Computed values

Y5Pd2Al4 (Pbam) by r²SCAN -> resistivity–mean free path product along the worst axis 61.6 ×10⁻¹⁶ Ω m²
Cs2PaSe3 (Cmcm, No. 63) by r2SCAN+rVV10 shifted to the HSE06 gap -> refractive index along the a axis at 589 nm 2.05, refractive index along the b axis at 589 nm 2.32, refractive index at 589 nm for light polarized along c 2.05
C14H26N2O8 (C2, No. 5) by r2SCAN+rVV10 -> conduction-band density-of-states effective mass 8.9 m₀, Nc at 300 K 6.7e+20 cm⁻³, energy separation to the next conduction band 2.44 eV, effective hole mass 8.0 m₀, density of states effective mass of holes 9.0 m₀, Nv at 300 K 6.7e+20 cm⁻³
Li2SrNpF8 (C2, No. 5) by r²SCAN -> volume per atom 13.1 Å³/atom